tetragonal Ta [No. 136], silver interstitial migration
functional: optB86b-vdW on r2SCAN geometries
remark: not checked against measurements; a lower path may be missing
solution energy at the highest saddle (against bulk Ag): 5.15 eV

cubic Nb [No. 229], rhodium interstitial migration
functional: DFT (r2SCAN)
remark: not checked against measurements
solution energy at the highest saddle (against bulk Rh): 1.95 eV

hexagonal Hf [No. 194], lithium interstitial migration
functional: DFT (r2SCAN)
remark: not checked against measurements
solution energy at the highest saddle (against bulk Li): 3.14 eV

tetragonal MoSi₂ [No. 139], rhodium interstitial migration
functional: optB86b-vdW on r2SCAN geometries
remark: not checked against measurements; may not be converged with the cell's size
solution energy at the highest saddle (against bulk Rh): 6.50 eV

tetragonal WSi₂ [No. 139], osmium interstitial migration
functional: optB86b-vdW on r2SCAN geometries
remark: not checked against measurements; may not be converged with the cell's size
solution energy at the highest saddle (against bulk Os): 8.70 eV